First-principles data

r2SCAN gives Co solute at the (11-22)[1-100] symmetrical tilt grain boundary in hcp Ru (one Ru atom replaced by solute per 0.95 nm² of GB, 2.3 Å from the boundary plane) (remark: this method missed its lab check) a solute binding energy relative to a substitutional site in bulk Ru, negative if bound of -0.04 eV.